DFT results

With r²SCAN+rVV10, we obtain for Mo$_3$Fe$_3$N (Fd-3m) (-3% strain applied along the [110] axis) (remark: not the ground state) a density of states within about 0.4 eV of the Fermi level of 0.727 states/eV per atom, a spin polarisation near the Fermi level of -0.90 % and a largest spin moment on one atom of 2.524 μB.

With PBE+U, we obtain for Sr2Mn7F18 (P-1) a formation energy of -3.21 eV/atom.

Calculations on B11 TiAg (P4/nmm) with rSCAN yield a density of states within about 0.2 eV of the Fermi level of 0.378 states/eV per atom and a mean Fermi velocity of 4.788 10⁵ m/s.

With rev-vdW-DF2, we obtain for indium(II) telluride (P6$_3$/mmc) (in the unit cell of InSe) (remark: without LO-TO splitting) a highest zone-center phonon frequency of 232 cm-1.

With rSCAN, we obtain for titanium (P6/mmm) a density of states within about 0.2 eV of the Fermi level of 0.810 states/eV per atom and a mean Fermi velocity of 2.396 10⁵ m/s.

With PBEsol, we obtain for ordered HgS$_{0.75}$Te$_{0.25}$ (I-42m) (+1.2% biaxial strain parallel to (001)) a theoretical band gap of 0.00 eV.

With r²SCAN, we obtain for W$_2$MoGeSi$_5$ (Cm) (+1% biaxial strain parallel to (100)) a density of states within about 0.2 eV of the Fermi level of 0.079 states/eV per atom, an energy relative to the unstrained cell of 4.527 meV/atom and a mean in-plane stress, positive in tension of 5.304 GPa.

Calculations on Nb$_4$AlN$_5$ (C2/m) (-2% biaxial strain parallel to (100)) with r²SCAN (remark: doubtful) yield an energy relative to the unstrained cell of 6.480 meV/atom.

With rVV10, we obtain for Ge$_2$SbAlTe$_5$ (P3m1) (at 1.5 gigapascals) a volume of 28.8 Å³/atom.

With PBEsol, we obtain for CdMg$_2$CoO$_4$ (Pm) a formation energy of -1.72 eV/atom.

Calculations on cobalt monogermanide (Pm-3m) with PBE yield a density of states within about 0.2 eV of the Fermi level of 0.596 states/eV per atom, a mean Fermi velocity of 3.999 10⁵ m/s, a spin polarisation near the Fermi level of -33.40 %, a shear modulus (Hill average) of 35.64 GPa, a Young's modulus (Hill average) of 99.29 GPa and an elastic constant C11 of 218.3 GPa.

With Stillinger-Weber (force field), we obtain for Zn$_6$S$_2$Se$_3$Te (Cm) (-3.6% strain applied along the [010] axis) a volume of 22.5 Å³/atom.

With PBE, we obtain for AgScPBr (R3m) a lowest optical phonon at the zone centre (negative if imaginary) of 68.88 cm⁻¹, a mean electronic relative permittivity of 8.702 and a long-wavelength refractive index (mean over directions) of 2.950.

Calculations on CdZn5O6 (P3m1) (-1% biaxial strain in the (0001) plane) with PBE yield a volume of 13.0 Å³/atom.

Calculations on YGdO$_3$ (P3m1) (+2% strain applied along the [1-100] axis) with HSE06 yield a largest spin moment on one atom of 6.843 μB.

With LAK, we obtain for MgLa$_2$O$_4$ (I4/mmm) a hole mass (harmonic mean over directions) of 1.925 m_e.

With MACE-MPA-0 (machine-learned potential), we obtain for LiInSn2O6 (Pmm2) a volume of 14.3 Å³/atom.

With PBEsol, we obtain for Sr$_2$PbZrO$_6$ (P4/mmm) (at 1.5 gigapascals) a lattice constant a of 4.171 Å, a lattice constant c of 8.294 Å, a density of 6.555 g/cm³, a mean distance to the nearest neighbour of 2.239 Å, a shortest distance from O to its first shell of neighbours of 2.034 Å and a longest distance from O to its first shell of neighbours of 2.113 Å.

With HSE06@PBE, we obtain for MgCdZn$_2$O$_4$ (Pmm2) (-1% biaxial strain parallel to (100)) a theoretical band gap of 2.44 eV.

Calculations on magnesium germanium nitride (P2$_1$/c) (-2% biaxial strain parallel to (010)) with revTPSS yield a volume of 12.1 Å³/atom.

Calculations on HfTi$_3$Si$_2$Ge$_2$ (Pm) with optB86b-vdW yield a density of states within about 0.2 eV of the Fermi level of 0.293 states/eV per atom.

Calculations on In$_2$Ga$_2$As$_3$Sb (Cm) with PBEsol yield a lattice constant a of 13.98 Å, a lattice constant b of 4.221 Å, a lattice constant c of 7.368 Å, a density of 5.548 g/cm³, a mean distance to the nearest neighbour of 2.531 Å and a β of the conventional cell of 100.0 °.

Calculations on PbCdSe$_2$ (I4/mcm) with r²SCAN yield a mean electron effective mass of 0.24 m_e.

With r²SCAN, we obtain for KNiW2O8 (P-3m1) a largest spin moment on one atom of 1.990 μB.

With PBEsol, we obtain for Zr$_6$AlSb (C2/m) (-1% biaxial strain parallel to (001)) a density of states within about 0.2 eV of the Fermi level of 1.115 states/eV per atom, an energy relative to the unstrained cell of 1.475 meV/atom and a mean in-plane stress, positive in tension of -0.924 GPa.

With revTPSS, we obtain for γ-TiAl (P4/mmm) (-1% uniaxial strain along [100]) a volume of 15.8 Å³/atom.

Calculations on ordered RbBr$_{0.5}$I$_{0.5}$ (P4/mmm) (in the unit cell of Cs$_2$BrI) with PET-MAD-S 1.6+D3(BJ) (machine-learned potential) yield an elastic constant C44 of 1.41 GPa.

Calculations on Pr$_2$CoTiO$_6$ (Fm-3m) with PET-OMat-S (machine-learned potential) yield a shear modulus (Hill average) of 75.59 GPa, a Young's modulus (Hill average) of 196.0 GPa, an elastic constant C11 of 277.1 GPa, an elastic constant C12 of 102.3 GPa and an elastic constant C44 of 68.60 GPa.

Calculations on NbMoS$_4$ (Cm) with GFN1-xTB (tight binding) (remark: doubtful: it relaxed to a cell whose proportions differ from the given one's by over 8%; without LO-TO splitting) yield a highest zone-center phonon frequency of 376 cm-1.

With GFN1-xTB (tight binding), we obtain for NbMoSe$_2$S$_2$ (P-6m2) an elastic constant C33 of 102.5 GPa and an elastic constant C44 of 3.65 GPa.

With RPBE, we obtain for AgZn$_2$Sn (F-43m) a theoretical band gap of 0.00 eV.

Calculations on InGaNAs (R3m) (sheared by +4.5% between the [0001] and [1-100] axes) with PBE yield a theoretical band gap of 0.00 eV.